a shorted capacitor of wurtzite Al0.67Sc0.33N (0001) between Ti-ended TiN(111) electrodes, 16 cation planes thick, ordered alloy with zigzag chains of the rarer cation, rock-salt TiN strained to fit the film, abrupt single-domain model by LDA on r²SCAN+rVV10 geometries (remark: the same calculation in r2SCAN+rVV10 missed its lab check; the electrode is strained by up to 5.6%; includes any change in the interface's bonding) → electron barrier change ΔΦ_n upon polarization switching (away from the electrode minus toward it) -0.95 eV
a shorted capacitor of tetragonal (P4mm) PbTiO3 (001) between Pt(001) electrodes, 17 cation planes thick, ending in PbO, fcc Pt strained to fit the film, single domain, with Ba in place of all the outermost cations at its top interface, at the top electrode by PBEsol on r²SCAN+rVV10 geometries (remark: the same calculation in r2SCAN+rVV10 missed its lab check; carriers spilled into the film in r2SCAN+rVV10, so barriers and fields reflect a pinned band edge, not the interface; an interface reacted; includes any change in the interface's bonding) → electron barrier change ΔΦ_n upon polarization switching (away from the electrode minus toward it) 1.41 eV
a shorted capacitor of tetragonal (P4mm) PbTiO3 (001) between SrO-ended SrRuO3(001) electrodes, 17 cation planes thick, ending in TiO2, cubic perovskite SrRuO3 strained to fit the film, abrupt single-domain model, with Zr in place of all the outermost cations at its top interface, at the bottom electrode by RPBE on r²SCAN+rVV10 geometries (remark: the same calculation in r2SCAN+rVV10 missed its lab check; sensitive to spin; a band edge is near the Fermi level in r2SCAN+rVV10, so carriers may spill into the film; carriers spilled into the film in r2SCAN+rVV10, so barriers and fields reflect a pinned band edge, not the interface; includes any change in the interface's bonding) → electron barrier change ΔΦ_n upon polarization switching (away from the electrode minus toward it) 1.80 eV
orthorhombic (Pca2_1) Hf0.5Zr0.5O2(001) ferroelectric capacitor with W(110) electrodes at zero bias, 8 cation planes thick, ordered alloy, bcc W strained to fit the film, single domain, polarization counted from cubic fluorite, with Si in place of all the outermost cations at its top interface, at the bottom electrode by PBEsol on r²SCAN+rVV10 geometries (remark: the same calculation in r2SCAN+rVV10 missed its lab check; an interface reacted; includes any change in the interface's bonding) → electron barrier change ΔΦ_n upon polarization switching (away from the electrode minus toward it) -0.45 eV
a shorted capacitor of polar (Pca21) Hf0.5Zr0.5O2 (001) between Mo(110) electrodes, 8 cation planes thick, ordered alloy, at -1% biaxial strain, bcc Mo strained to fit the film, abrupt single-domain model, polarization counted from cubic fluorite by PBEsol with a finer k-mesh on r²SCAN+rVV10 geometries (remark: the same calculation in r2SCAN+rVV10 missed its lab check; includes any change in the interface's bonding) → electron barrier change ΔΦ_n upon polarization switching (away from the electrode minus toward it) -0.02 eV
a shorted capacitor of wurtzite AlN (0001) between NbO2-ended SrNbO3(001) electrodes, 8 cation planes thick, cubic perovskite SrNbO3 strained to fit the film, abrupt single-domain model by LDA on r²SCAN+rVV10 geometries (remark: the same calculation in r2SCAN+rVV10 missed its lab check; the electrode is strained by up to 5.7%; an electrode reconstructed; includes any change in the interface's bonding) → electron barrier change ΔΦ_n upon polarization switching (away from the electrode minus toward it) 0.36 eV
orthorhombic (Pca2_1) Hf0.5Zr0.5O2(111) ferroelectric capacitor with Ru(0001) electrodes at zero bias, 6 cation planes thick, ordered alloy, hcp Ru strained to fit the film, abrupt single-domain model, polarization counted from cubic fluorite, with 1/2 H added for each outermost cation at its top interface, at the bottom electrode by r²SCAN+rVV10 (remark: this method missed its lab check; includes any change in the interface's bonding) → electron barrier change ΔΦ_n upon polarization switching (away from the electrode minus toward it) -0.19 eV, electron barrier change ΔΦ_n upon switching, scaled to the thick-film limit (polarization away from the electrode minus toward it) -0.18 eV, effective screening length -0.025 Å
orthorhombic (Pca2_1) HfO2(001) ferroelectric capacitor with Ru(0001) electrodes at zero bias, 8 cation monolayers, misfit taken up by straining the hcp Ru, atomically abrupt interfaces, no domain walls, polarization referred to the cubic fluorite structure by PBEsol on r²SCAN+rVV10 geometries (remark: the same calculation in r2SCAN+rVV10 missed its lab check; the electrode is strained by up to 6.4%; includes any change in the interface's bonding) → electron barrier change ΔΦ_n upon polarization switching (away from the electrode minus toward it) -0.19 eV
P4mm BaTiO3(001) slab between two RuO2-terminated SrRuO3(001) electrodes held at the same potential, 17 cation planes thick, ending in BaO, cubic perovskite SrRuO3 strained to fit the film, abrupt single-domain model, with Pb in place of all the outermost cations at its top interface, at the bottom electrode by TASK on r²SCAN+rVV10 geometries (remark: the same calculation in r2SCAN+rVV10 missed its lab check; sensitive to spin; a band edge is near the Fermi level in r2SCAN+rVV10, so carriers may spill into the film; includes any change in the interface's bonding) → electron barrier change ΔΦ_n upon polarization switching (away from the electrode minus toward it) 0.93 eV
orthorhombic (Pca2_1) Hf0.5Zr0.5O2(001) ferroelectric capacitor with Ti-terminated TiN(111) electrodes at zero bias, ordered alloy, 8 cation layers thick, TiN (NaCl structure) strained to the film's in-plane lattice, single-domain state, abrupt interfaces, polarization zero at cubic fluorite by TASK on r²SCAN+rVV10 geometries (remark: the same calculation in r2SCAN+rVV10 missed its lab check; includes any change in the interface's bonding) → electron barrier change ΔΦ_n upon polarization switching (away from the electrode minus toward it) 0.44 eV
shorted capacitor of polar (Pca21) Hf0.5Zr0.5O2 (001) on Ti-ended TiN(111) and under W(110), 8 cation planes thick, ordered alloy, rock-salt TiN and bcc W strained to fit the film, abrupt single-domain model, polarization counted from cubic fluorite, at the bottom electrode by TASK on r²SCAN+rVV10 geometries (remark: the same calculation in r2SCAN+rVV10 missed its lab check; includes any change in the interface's bonding) → electron barrier change ΔΦ_n upon polarization switching (away from the electrode minus toward it) 0.75 eV
ferroelectric t-BaTiO3(001) (P4mm) between (001)-oriented platinum plates with no voltage across them, 17 cation planes thick, ending in BaO, fcc Pt strained to fit the film, abrupt single-domain model by PBEsol with a finer k-mesh on r²SCAN+rVV10 geometries (remark: the same calculation in r2SCAN+rVV10 missed its lab check; includes any change in the interface's bonding) → electron barrier change ΔΦ_n upon polarization switching (away from the electrode minus toward it) -0.44 eV
wurtzite-type AlN(0001) capacitor with O-terminated IrO2(101) electrodes at zero bias, single-domain slab with 8 cation planes, rutile-structured IrO2 strained to match it by r²SCAN+rVV10 (remark: this method missed its lab check; an electrode reconstructed; an interface reacted; includes any change in the interface's bonding) → electron barrier change ΔΦ_n upon polarization switching (away from the electrode minus toward it) 0.41 eV, electron barrier change ΔΦ_n upon switching, scaled to the thick-film limit (polarization away from the electrode minus toward it) 0.42 eV, effective screening length 0.014 Å
short-circuited TaN(110)/Hf0.5Zr0.5O2(001)/TaN(110) capacitor with a ferroelectric Pca2_1 film, ordered alloy, 8 cation layers thick, TaN (NaCl structure) strained to the film's in-plane lattice, single-domain state, abrupt interfaces, polarization zero at cubic fluorite by RPBE on r²SCAN+rVV10 geometries (remark: the same calculation in r2SCAN+rVV10 missed its lab check; includes any change in the interface's bonding) → electron barrier change ΔΦ_n upon polarization switching (away from the electrode minus toward it) 0.60 eV
t-PbTiO3(001) (space group P4mm) between TiN(001) electrodes in short circuit, 16 cation planes thick, ending in TiO2 below and PbO above, rock-salt TiN strained to fit the film, abrupt single-domain model, at the bottom electrode by r²SCAN+rVV10 (remark: this method missed its lab check; the electrode is strained by up to 8.1%; sensitive to the k-mesh; carriers spilled into the film in r2SCAN+rVV10, so barriers and fields reflect a pinned band edge, not the interface; includes any change in the interface's bonding) → electron barrier change ΔΦ_n upon polarization switching (away from the electrode minus toward it) 0.26 eV, electron barrier change ΔΦ_n upon switching, scaled to the thick-film limit (polarization away from the electrode minus toward it) 0.28 eV, effective screening length 0.013 Å